Calculated properties

Sc3GeSe2 (space group Immm) (uniaxial strain ∥ [100]: -3%) was studied in TM, where its near-Fermi-level density of states (DOS, window half-width ≈ 0.2 eV) equals 0.334 states/eV per atom, its energy difference ΔE with respect to the unstrained lattice equals 6.173 meV per atom and its uniaxial stress σ (positive in tension) equals -3.413 GPa. Ta4SnC2As (space group P-6m2) was studied in HSE06, where its ΔH_f equals -0.6 eV/atom.